optB88-vdW predicts that Cr3Si-type Nb3Rh has a density of states N(E) averaged over approximately E_F ± 0.4 eV of 0.951 states/eV per atom.
optB88-vdW gives N substituting for S (site 2 of 3) in NbW2S3Te3 in Cm (1 in 9) a density of states N(E) averaged over approximately E_F ± 0.4 eV of 0.387 states/eV per atom.
r²SCAN+D3(BJ)+SOC gives a phosphorus dopant on a sulfur site (P_{S}) (site 6 of 6) in Nb1 S3 Se1 Sn1 in #156 (on 1 of 18 sublattice sites) a density of states N(E) averaged over approximately E_F ± 0.4 eV of 0.328 states/eV per atom.
r2SCAN predicts that an indium dopant on a magnesium site (In_{Mg}) in Cu4 La2 Mg1 Si3 in #115 (on 1 of 4 sublattice sites) has a density of states N(E) averaged over approximately E_F ± 0.4 eV of 0.384 states/eV per atom.
HSE06 gives a neutral vacant platinum site (Vac_{Pt}) (next to 8 Al and 2 Cu) in Al8 Cu1 Pt2 Ru1 in #89 (supercell of 24 atoms) a density of states N(E) averaged over approximately E_F ± 0.4 eV of 0.344 states/eV per atom.
LAK predicts that Ge4 Ta1 Zr5 in #83 has a density of states N(E) averaged over approximately E_F ± 0.4 eV of 0.585 states/eV per atom.
r2SCAN gives a calcium dopant on a gadolinium site (Ca_{Gd}) in L21 GdPd2In (on 1 of 8 sublattice sites) a density of states N(E) averaged over approximately E_F ± 0.4 eV of 0.526 states/eV per atom, a spin polarization near E_F of 2.20 %, a net spin magnetization integrated over the cell of 51.13 μ_B and a largest on-site spin moment of 7.114 μ_B.
r²SCAN-L predicts that In1 Pd2 Yb2 in #127 has a density of states N(E) averaged over approximately E_F ± 0.4 eV of 0.367 states/eV per atom.